Computed values

W3MoS3Se5 in P3m1, at 1.5 GPa
functional: r²SCAN0
calculated bandgap energy: 1.68 eV

InGaSb$_2$ in P-4m2, +1.8% shear strain between [110] and [001]
functional: SOGGA
remark: without LO-TO splitting
highest Γ-point phonon frequency: 209 cm⁻¹

Al$_7$P$_2$AsSb$_4$ in R3m
functional: DFT (PBEsol)
K$_0$: 62 GPa

Mo8NbW in P-1
functional: DFT (PBEsol)
remark: without LO-TO splitting
highest Γ-point phonon frequency: 274 cm⁻¹

SnGe$_2$Si$_5$ in R3m
functional: DFT (LDA)
remark: doubtful: it includes the strain energy of another functional's geometry
E$_{form}$: 0.07 eV/atom

Sn$_2$Si$_3$C$_4$Ge in P3m1, -0.5% uniaxial strain along [11-20]
functional: DFT (r2SCAN)
electronic density of states near the Fermi level (within about 0.2 eV): 0.091 states/eV per atom
strain energy: 0.280 meV/atom
uniaxial stress (+ tensile, − compressive): -1.250 GPa

Co$_3$Al$_2$Ge$_2$ in Immm
functional: SOGGA
electronic density of states near the Fermi level (within about 0.2 eV): 0.477 states/eV per atom

MoPd3 in R-3m
functional: DFT (LDA)
electronic density of states near the Fermi level (within about 0.2 eV): 1.030 states/eV per atom
mean Fermi velocity ⟨v$_F$⟩: 3.902 10⁵ m/s